| formula | symmetry | functional | remark | result |
|---|---|---|---|---|
| tetragonal La₃AuIn₂ | P4/mmm, #123 | DFT-r2SCAN | - | unscreened free-carrier plasma energy ħω_p 3.80 eV; smallest principal value of unscreened ħω_p 3.70 eV; lowest plasmon energy ħω_pl 11.51 eV; plasmonic FOM (−Re ε/Im ε) at 633 nm 0.27; solar absorptance at zero transmittance 39 %; visible light transmittance of a 10 nm film 25 % |
| SrCa2LaS4 | P2/m | DFT-r2SCAN | - | elastic tensor component C44 52.0 GPa; elastic tensor component C55 50.1 GPa; elastic tensor component C66 42.0 GPa; elastic tensor component C15 -14.0 GPa; elastic tensor component C25 15.3 GPa; elastic tensor component C35 0.5 GPa |
| rhombohedral Mg₂Pd₃Sb₂ | R3m, #160 | DFT-r2SCAN | - | unscreened free-carrier plasma energy ħω_p 5.25 eV; smallest principal value of unscreened ħω_p 5.17 eV; lowest plasmon energy ħω_pl 14.79 eV; solar absorptance at zero transmittance 44 %; visible light transmittance of a 10 nm film 44 %; width of the hyperbolic region 0.00 eV |
| MgNi3Zn2 | P4/mmm | DFT-r2SCAN | - | ⟨V_Bader⟩(Mg) 5.4 Å³; ⟨V_Bader⟩(Ni) 15.2 Å³; ⟨V_Bader⟩(Zn) 11.3 Å³ |
| tetragonal BaRhBN | P4/nmm, #129 | DFT-r2SCAN | - | unscreened free-carrier plasma energy ħω_p 3.90 eV; smallest principal value of unscreened ħω_p 0.71 eV; lowest plasmon energy ħω_pl 20.83 eV; solar absorptance at zero transmittance 53 %; visible light transmittance of a 10 nm film 47 %; width of the hyperbolic region 1.02 eV |
| cubic Ba₂ZrRuO₆ | Fm-3m, #225 | DFT-r2SCAN | - | E_form -2.8 eV/atom |
| orthorhombic Ag₃Zn₂Ga | Cmcm, #63 | DFT-r2SCAN | - | CIE L* 91; CIELAB a* 1; b* -1; chroma in the CIE L*a*b* colour space 1 |
| YCuIn5 | P4/mmm | DFT-r2SCAN | metallic, and in good metals electrons carry most of the heat | Wiedemann–Franz estimate of κ_e at T = 300 K 46 W m⁻¹ K⁻¹; Pugh ratio (K/G) 2.87; compressional wave velocity 3.54 km s⁻¹; transverse speed of sound 1.73 km s⁻¹; Debye-averaged speed of sound 1.94 km s⁻¹; θ_Debye 203 K; lower limit of lattice thermal conductivity 0.48 W m⁻¹ K⁻¹ |